Simulation summary

With r2SCAN+rVV10, we obtain for BaP<sub>3</sub> (C2/m) a mean atomic volume of 24.2 Å³ per atom.